When Al3ScZn2O8 in Cm is calculated with MACE-MPA-0 (machine-learned potential), the lowest optical phonon at the zone centre (negative if imaginary) is 101.6 cm⁻¹.

When VTa3O10 in Pm ((001) in-plane biaxial strain of +2.4%) is calculated with vdW-DF-cx, the calculated smallest direct gap is 1.522 eV.

We ran DFT (PBEsol) on NbErC2 in R-3m and found that its density of states at the Fermi level is 1.759 states/eV per atom, its mean Fermi velocity is 0.957 10⁵ m/s, its spin polarisation near the Fermi level is -89.14 % and its largest spin moment on one atom is 2.735 μB.

When an atomically thin sheet of GaInSSe (biaxially strained in plane by +1%) is calculated with DFT (LDA) (remark: doubtful), the ionization energy is 6.03 eV.